First-principles data

Within mBEEF, Ag₂HgGeS₃Te [Cm] is found to have a hole effective mass mh* harmonically averaged over directions of 0.794 mₑ.
BaSrSH₂ [C2/m] was studied in WC, where its hole effective mass mh* harmonically averaged over directions equals 0.564 mₑ, its shear modulus (VRH average) equals 25.13 GPa, its E_VRH equals 62.96 GPa, its highest Γ-point phonon frequency of the simulation cell equals 848.3 cm^-1, its energy relative to the composition-weighted average of Ba₂SH₂ and Sr₂SH₂ in their P-3m1 forms equals 10.59 meV per atom and its ν_VRH equals 0.253.